DFT-r2SCAN run on Hf6PtSn2 (P-62m) finished: number of 5p electrons per tin atom in filled states = 3.0, normalized first moment of the occupied Sn 5p projected density of states about E_F = -3.06 eV
DFT-r2SCAN run on BaGaGeH (P3m1) finished: number of 4s electrons per germanium atom in filled states = 1.4, centroid of the occupied Ge 4s PDOS (E_VBM = 0) = -7.96 eV, number of 4p electrons per germanium atom in filled states = 3.4, centroid of the occupied Ge 4p PDOS (E_VBM = 0) = -1.72 eV, number of 1s electrons per hydrogen atom in filled states = 1.2, centroid of the occupied H 1s PDOS (E_VBM = 0) = -4.32 eV
DFT-r2SCAN run on LiPuN2 (I4_1/amd, #141) finished: number of 6d electrons per plutonium atom in filled states = 1.9, normalized first moment of the occupied Pu 6d projected density of states about E_F = -3.54 eV, number of 5f electrons per plutonium atom in filled states = 4.9, normalized first moment of the occupied Pu 5f projected density of states about E_F = -1.76 eV, number of 2p electrons per nitrogen atom in filled states = 3.8, normalized first moment of the occupied N 2p projected density of states about E_F = -2.88 eV
DFT-r2SCAN run on La2CoIr3Si4 (P-4m2, #115) finished: number of 5d electrons per iridium atom in filled states = 8.0, normalized first moment of the occupied Ir 5d projected density of states about E_F = -3.67 eV, number of 3p electrons per silicon atom in filled states = 2.8, normalized first moment of the occupied Si 3p projected density of states about E_F = -4.02 eV